DFT results

W3MoSe8 (Pmm2), -1.5% biaxial strain in the (010) plane; rev-vdW-DF2; longest Se–X distance (X = first-shell neighbor) 2.538 Å; strain along the (010) plane normal 0.706 %
rhombohedral BePdF6 (R-3), (0001) plane strained biaxially by -3.6%, remaining dimensions unchanged; HSE06@PBE; calculated minimum direct band gap 3.808 eV
monoclinic ZrTi3Ge4Si4 (C2), -0.5% uniaxial strain parallel to [001]; GGA-PBEsol; V/N 15 Å³/atom
trigonal InGaN2 (P3m1), +3% uniaxial strain parallel to [11-20]; MACE-MPA-0 (machine-learned potential); V/N 14 Å³/atom
trigonal HfTaVTe6 (P3m1); DFT-LDA; magnetic moment 0.1 μB per atom
NbWMo2Se8 (P3m1); PBE+D3(BJ); unit cell dimension a 3.311 Å; lattice parameter c 25.33 Å; ρ_calc 7.600 g/cm3; mean nearest-neighbor separation 2.544 Å; distance from selenium to the closest atom in its first coordination shell 2.532 Å; longest Se–X distance (X = first-shell neighbor) 2.572 Å
monoclinic BaSrTi2O6 (BST50) (Cm); optB86b-vdW; calculated band gap 2.1 eV [expt.: Ba0.5Sr0.5TiO3 (alloy, Pm-3m): optical gap 3.05 eV (film, spin-coated at 5500 rpm on Si(100), annealed 850 C, reflectance Tauc plot)]
BiCu (P63/mmc); MACE-MPA-0 (machine-learned potential); minimum optical phonon frequency ω_min at the Γ point (imaginary modes negative) 43.69 cm-1
tetragonal SrCa3Hg2Sn2 (P-4m2), -1.5% uniaxial strain parallel to [001]; GGA-PBE; V/N 29 Å³/atom
hexagonal Mo3Sn (P6_3/mmc); SevenNet-0 (machine-learned potential); E_f 0.0 eV atom⁻¹
cubic Tl3NbSe4 (I-43m), at the lattice parameters of Tl3VSe4; WC; reciprocal of the direction-averaged inverse hole effective mass 0.660 m0
Co3NiB2 (Fmm2); GGA-PBEsol; magnetic moment 0.4 μB per atom